First-principles data

## Ag2CdSn(010) surface (P2_1/m), 7.2 Å thick layer
DFT-PBE results
average nearest-neighbor distance: 2.962 Å
slab thickness d between the centres of the outermost atoms: 5.304 Å
minimum interatomic distance: 2.867 Å

## half-Heusler MgPtSb(110) surface, 11.2 Å thick layer
DFT-PBE results
average nearest-neighbor distance: 2.681 Å
slab thickness d between the centres of the outermost atoms: 9.180 Å
minimum interatomic distance: 2.600 Å

## TiS (titanium monosulfide) (P-6m2), (11-20)-oriented surface, 6.4 Å thick layer
DFT-PBEsol results
average nearest-neighbor distance: 2.392 Å
slab thickness d between the centres of the outermost atoms: 5.205 Å
minimum interatomic distance: 2.365 Å

## PdNi3(010) surface (P2_1/m), 7.2 Å thick layer
DFT-PBEsol results
average nearest-neighbor distance: 2.412 Å
slab thickness d between the centres of the outermost atoms: 5.559 Å
minimum interatomic distance: 2.371 Å

## hcp yttrium(0001) surface (P6_3/mmc), 11.1 Å thick layer
DFT-PBEsol results
average nearest-neighbor distance: 3.429 Å
slab thickness d between the centres of the outermost atoms: 8.296 Å
minimum interatomic distance: 3.429 Å

## WZ indium arsenide(10-10) surface, 3.8 Å thick layer
DFT-PBE results
average nearest-neighbor distance: 2.642 Å
slab thickness d between the centres of the outermost atoms: 2.055 Å
minimum interatomic distance: 2.642 Å

## TeS3(111) surface (Im-3m), 9.6 Å thick layer
DFT-PBE results
average nearest-neighbor distance: 2.397 Å
slab thickness d between the centres of the outermost atoms: 9.567 Å
minimum interatomic distance: 2.204 Å

## MgGeN2 (magnesium germanium nitride) (P3m1), (11-20)-oriented surface, 6.4 Å thick layer
DFT-PBEsol results
average nearest-neighbor distance: 1.859 Å
slab thickness d between the centres of the outermost atoms: 5.262 Å
minimum interatomic distance: 1.748 Å

## Ag2F (silver subfluoride) (P-3m1), (10-10)-oriented surface, 5.0 Å thick layer
DFT (LDA) results
average nearest-neighbor distance: 2.323 Å
slab thickness d between the centres of the outermost atoms: 4.142 Å
minimum interatomic distance: 2.316 Å

## Sn, (110) film, about 10 Å thick, with In for the outermost Sn
DFT-PBEsol results
average nearest-neighbor distance: 3.028 Å
out-of-plane distance between the outermost atoms: 8.300 Å
minimum distance d_min from a substitution site to any atom in the rest of the slab: 3.030 Å

## ordered In2S2.5Se0.5(100) surface (C2), 4.9 Å thick layer
DFT-PBE results
average nearest-neighbor distance: 2.594 Å
slab thickness d between the centres of the outermost atoms: 3.314 Å
minimum interatomic distance: 2.558 Å

## chalcopyrite magnesium germanium arsenide(110) surface, 10.6 Å thick layer
DFT-PBEsol results
average nearest-neighbor distance: 2.452 Å
slab thickness d between the centres of the outermost atoms: 9.382 Å
minimum interatomic distance: 2.318 Å

## ordered GaAs0.6Sb0.4(010) surface (Cm), 6.3 Å thick layer
DFT-PBE results
average nearest-neighbor distance: 2.530 Å
slab thickness d between the centres of the outermost atoms: 4.910 Å
minimum interatomic distance: 2.471 Å

## PtCoO2 delafossite(11-20) surface, 8.4 Å thick layer
DFT (r2SCAN) results
average nearest-neighbor distance: 1.908 Å
slab thickness d between the centres of the outermost atoms: 7.089 Å
minimum interatomic distance: 1.863 Å

## LaZnSbO (P4/nmm), (100) surface, 4.2 Å film
DFT (r2SCAN) results
average nearest-neighbor distance: 2.419 Å
slab thickness d between the centres of the outermost atoms: 3.250 Å
minimum interatomic distance: 2.235 Å

## PdNiSi(10-10) surface (P-62m), 5.3 Å thick layer
DFT-PBE results
average nearest-neighbor distance: 2.332 Å
slab thickness d between the centres of the outermost atoms: 3.957 Å
minimum interatomic distance: 2.282 Å

## rhombohedral antimony(11-20) surface (R-3m), 13.1 Å thick layer
DFT-PBE results
average nearest-neighbor distance: 2.882 Å
slab thickness d between the centres of the outermost atoms: 10.72 Å
minimum interatomic distance: 2.851 Å

## fcc nickel(111) surface, 8.1 Å thick layer
DFT-PBE results
average nearest-neighbor distance: 2.466 Å
slab thickness d between the centres of the outermost atoms: 6.031 Å
minimum interatomic distance: 2.466 Å

## Ca2Au2Pb(100) surface (P4/mbm), 7.8 Å thick layer
DFT (LDA) results
average nearest-neighbor distance: 2.902 Å
slab thickness d between the centres of the outermost atoms: 6.202 Å
minimum interatomic distance: 2.826 Å

## In6TeS5, sheet
DFT-PBE results
average nearest-neighbor distance: 2.577 Å
out-of-plane distance between the outermost atoms: 5.544 Å
lattice parameter a: 6.888 Å
Te–neighbour distance averaged over the 3 closest atoms: 2.835 Å
S–neighbour distance averaged over the 3 closest atoms: 2.555 Å

## FeCo3B2(110) surface (Fmm2), 3.6 Å thick layer
DFT-PBE results
average nearest-neighbor distance: 1.970 Å
slab thickness d between the centres of the outermost atoms: 2.418 Å
minimum interatomic distance: 1.820 Å

## marcasite-type osmium diantimonide(100) surface, 11.9 Å thick layer
DFT (r2SCAN) results
average nearest-neighbor distance: 2.597 Å
slab thickness d between the centres of the outermost atoms: 11.22 Å
minimum interatomic distance: 2.553 Å

## HfAuGa(11-20) surface (P-6m2), 4.5 Å thick layer
DFT-PBE results
average nearest-neighbor distance: 2.842 Å
slab thickness d between the centres of the outermost atoms: 2.790 Å
minimum interatomic distance: 2.818 Å

## TiV3O8(010) surface (Immm), 9.7 Å thick layer
DFT-PBE results
average nearest-neighbor distance: 1.847 Å
slab thickness d between the centres of the outermost atoms: 9.094 Å
minimum interatomic distance: 1.685 Å

## C54 titanium disilicide(001) surface (Fddd), 4.3 Å thick layer
DFT-PBE results
average nearest-neighbor distance: 2.483 Å
slab thickness d between the centres of the outermost atoms: 2.228 Å
minimum interatomic distance: 2.451 Å

## CoNi3Si4, (100) film, approximately 8 Å thick, indexed in the ordered unit cell, with Ge on the outermost Si sites
DFT-PBE results
average nearest-neighbor distance: 2.297 Å
out-of-plane distance between the outermost atoms: 7.070 Å
minimum distance d_min from a substitution site to any atom in the rest of the slab: 2.396 Å

## Ni2MnGa (I4/mmm), (100) surface, 3.8 Å film
DFT-PBE results
average nearest-neighbor distance: 2.443 Å
slab thickness d between the centres of the outermost atoms: 2.299 Å
minimum interatomic distance: 2.440 Å

## In5GaN6(10-10) surface (P31m), 15.6 Å thick layer
DFT (r2SCAN) results
average nearest-neighbor distance: 2.055 Å
slab thickness d between the centres of the outermost atoms: 14.20 Å
minimum interatomic distance: 1.929 Å

## VTaC2 (R-3m), (11-20) surface, 7.7 Å film
DFT-PBE results
average nearest-neighbor distance: 2.065 Å
slab thickness d between the centres of the outermost atoms: 6.213 Å
minimum interatomic distance: 1.952 Å

## 6H-zinc sulfide(10-10) surface (P6_3mc), 11.1 Å thick layer
DFT-PBE results
average nearest-neighbor distance: 2.267 Å
slab thickness d between the centres of the outermost atoms: 10.49 Å
minimum interatomic distance: 2.103 Å

## WC-type niobium nitride(11-20) surface (P-6m2), 10.3 Å thick layer
DFT-PBEsol results
average nearest-neighbor distance: 2.152 Å
slab thickness d between the centres of the outermost atoms: 8.613 Å
minimum interatomic distance: 2.044 Å

## MgPb(110) surface (P4/mmm), 15.7 Å thick layer
DFT-PBE results
average nearest-neighbor distance: 3.204 Å
slab thickness d between the centres of the outermost atoms: 12.94 Å
minimum interatomic distance: 3.185 Å